Computed values

At the TASK on r2SCAN geometries level, Sn-doped InAlP₂ (P-4m2, 1.4×10²¹ cm⁻³, 12.5% of Al sites substituted) (ordered alloy phase, periodic dopants in the neutral charge state, undoped r2SCAN lattice vectors, spin-orbit effects omitted) (remark: not checked against measurements; its carriers are neither clearly free nor bound) shows a share of the conduction band edge on Sn of 5.2 % and a spin splitting of the conduction band edge (minority minus majority) of 0.044 eV.